Calculated properties

Crystal  Space group  Case  Theory  Remark  Result
amorphous SiO2 with 4.1 OH/nm²  -  reaction Ru(dmbd)(CO)3 → Ru(dmbd)(CO)2* + CO (Ru(dmbd)(CO)3 = tricarbonyl(2,3-dimethylbutadiene)ruthenium) at a full inhibitor layer of bis(dimethylamino)dimethylsilane (bound by SiMe2(NMe2)2 + H* → SiC4H12N* + C2H7N; 2.1 per nm²), at a gas pressure of 10 Pa, in a 1.45 nm² simulation cell  transition-state theory on ωB97M-V//r²SCAN+rVV10  not checked against measurements; one patch of a glass that a learned potential made; the slab has a lower form; with estimated vibrations  log10 of the net turnover frequency in s⁻¹ at 150 °C, neglecting competing reactions -17.4; log10 of the net turnover frequency in s⁻¹ at 250 °C, neglecting competing reactions -14.8; log10 of the net turnover frequency in s⁻¹ at 350 °C, neglecting competing reactions -12.9
amorphous HfO2 with 6.7 OH/nm²  -  tetrakis(dimethylamido)hafnium adsorbed on a full inhibitor layer of butylphosphonic acid (bound by BuPO3H2 + OH* → PC4H10O3* + H2O; 3.3 per nm²), less one molecule per cell,, surface cell area 1.19 nm²  optB88-vdW//r²SCAN+rVV10  not checked against measurements; one patch of a glass that a learned potential made  molecular ΔE_ads (negative for binding) -1.27 eV
bare Mo(110)  -  ordered monolayer of the carboxylic acid C13H10O2 (R-COOH → RCOO* + ½ H2, R = biphenyl-4-yl)  optB88-vdW on rev-vdW-DF2 geometries  not checked against measurements; a small difference, which magnifies errors; at one density or more, a carboxylate has bent over, and binds through its carbon too  reaction energy per additional molecule as coverage goes from 3.58 to 4.09 nm⁻² (negative if favourable) -3.3 eV; reaction energy per additional molecule as coverage goes from 4.09 to 4.77 nm⁻² (negative if favourable) -3.1 eV
atomic H adsorbed on Si(111), with one Cl on each top Si atom  -  coverage 0.87 per nm², reacted: HCl (with Cl from the surface, unbound)  rev-vdW-DF2//r²SCAN+rVV10  not checked against measurements; other products may be lower  reaction energy for chemisorption from the gas, with reaction at the surface (negative = exothermic) -0.77 eV
InGaZnO4 (amorphous, quench rate = 3 K/ps)  -  Ga atom (bonded to 5 O; 3.39 Å from the defect) at an O vacancy (charge 0; the missing O was bonded to 1 Ga and 2 Zn; nearest metals Ga at 1.4 Å, Zn at 1.8 Å, Zn at 1.9 Å, Ga at 2.9 Å and Ga at 3.0 Å)  r2SCAN meta-GGA  such values missed their lab check; a learned potential made the glass  C_Q(⁷¹Ga) -5.8 MHz; EFG tensor asymmetry 0.50
F at the Ir/TiN coincidence phase boundary with (111) planes facing each other and N-terminated TiN  -  1 solute per 1.02 nm², 16:13 surface unit cell match, twist angle 13.9°, TiN strain 0.8% and 0.8%  r2SCAN meta-GGA  not checked against measurements; an idealized interface, with no sites tried inside the TiN  solute free-surface segregation energy, Ir fracture surface vs bulk Ir substitutional site (negative if favourable) -4.40 eV
zinc-blende GaSb  F-43m  B_Sb defect  DD-RSH-CAM + a hydrogenic model with r²SCAN's band mass  an unsure finite-size correction; spin-orbit coupling matters here, and is left out  (0/-) acceptor level above the valence band 0.02 eV; (0/-) acceptor level below the conduction band 1.00 eV; (-/2-) double acceptor level above the valence band 0.06 eV; (-/2-) double acceptor level below the conduction band 0.95 eV
amorphous Si2N2O with 1.7 NH2, 3.4 OH and 3.4 NH per nm²  -  reaction N-H* + B2H6 → N-B2H5* + H2, 1.18 nm² cell  ωB97M-V//r²SCAN+rVV10  not checked against measurements; its edge-sharing tetrahedra may be unusually reactive; one patch of a glass that a learned potential made; other bonds change too; the slab has a lower form  reaction energy from the separated reactants to the adsorbed products -0.70 eV; energy of the separated products relative to the separated reactants -0.61 eV; desorption energy of the gaseous by-product 0.09 eV
amorphous Si3N4 surface with 4.3 NH2 nm⁻² and 4.3 NH nm⁻²  -  reaction N-H* + SiH3Cl → N-SiH3* + HCl, at a gas pressure of 10 Pa, in a 1.16 nm² simulation cell  transition-state theory on rev-vdW-DF2//r²SCAN+rVV10  this method missed its lab check on sticking probabilities; its edge-sharing tetrahedra may be unusually reactive; one patch of a glass that a learned potential made; the adsorbed by-product has given its proton to another atom; the slab has a lower form  log10 of the net turnover frequency in s⁻¹ at 150 °C, neglecting competing reactions 0.7; log10 of the net turnover frequency in s⁻¹ at 250 °C, neglecting competing reactions 0.6; log10 of the net turnover frequency in s⁻¹ at 350 °C, neglecting competing reactions 0.5; log10 of the net turnover frequency in s⁻¹ at 450 °C, neglecting competing reactions 0.5
4H-SiC  -  (O_i + H_i) complex, 4H polytype, charge 0, spin 1/2, about C1 symmetry, nucleus: H with 1 C at 1.09 Å, part of the defect, 2.24 Å from the atom with the most spin  HSE06 hybrid DFT  this charge is never the stable one  isotropic ¹H HFCC a_iso -1.04 MHz; ¹H anisotropic hyperfine constant b (A∥ = a + 2b) 1.59 MHz; local spin population from Voronoi analysis 0.012 electrons
MoSi2  I4/mmm  vacancy-assisted lithium migration, on the Si sublattice, in a pair with one Si vacancy  r2SCAN meta-GGA  -  net Bader charge of the Li atom in the transition state 0.82 e; local magnetic moment on Li in the transition state 0.0 μB; relaxation volume at the saddle point 0.9 Å3; shortest Li-Si interatomic distance at the saddle point 2.38 angstrom; shortest Li-Mo interatomic distance at the saddle point 2.62 angstrom
an antiparallel bilayer of SnS2 on ZrS2 in AbC BaC stacking  -  sites lettered from the bottom, anions in capitals, strained to a common lattice  DFT-LDA  not checked against measurements  VBM relative to the vacuum level above -6.561 eV; CBM vs. vacuum (top surface) -5.683 eV
Si36N22C28H54 model of a-SiCN:H at 39 at% H  -  reaction Si-C + H2 → Si-H + H-C of one molecule with one Si-C bond, lowest among the bonds of this kind examined  r²SCAN on r²SCAN+rVV10 geometries  barely checked against measurements; the glass is a bond-switching model; probably about 0.2 eV too low, to judge by coupled cluster on molecules  energy of the transition state with respect to the separated reactants (free molecule and glass) 1.84 eV
bare Ru(0001) surface  -  reaction HfCp(OMe)3 → C8H13HfO3* + H* (by C-H scission; HfCp(OMe)3 = (cyclopentadienyl)trimethoxohafnium) at a full inhibitor layer of aniline (bound by aniline → C6H6N* + ½ H2; 1.9 per nm²), surface cell area 1.57 nm²  r²SCAN+rVV10  not checked against measurements  apparent activation energy relative to the separated reactants -0.69 eV; activation barrier relative to the adsorbed state 0.49 eV; increase in TS energy caused by the inhibitor, relative to the uninhibited surface, each at its best site 1.79 eV; reaction energy from the separated reactants to the adsorbed products -1.52 eV
AlFI2(a) → AlFI(a) + I(a) on the Al-terminated (110) face of Al3Ti  -  -  harmonic transition-state theory on r²SCAN+rVV10//rev-vdW-DF2  the same calculation in rev-vdW-DF2 missed its lab check on barriers  log₁₀ of the forward rate constant kf (s⁻¹) at 200 °C 10.1; log₁₀ of the forward rate constant kf (s⁻¹) at 300 °C 10.5; log₁₀ of the forward rate constant kf (s⁻¹) at 400 °C 10.8; log10 of the reverse rate coefficient in s⁻¹ per surface site at 300 °C, for unit coverages of the reacting species 12.0; log10 of the reactive uptake coefficient per gas-surface collision at T = 300 °C 0.0